{"formula": "Cu2MgSiSeS3", "sg": "Cm", "xc": "DFT-r2SCAN", "highest infrared-active longitudinal optical mode frequency [cm-1]": 527}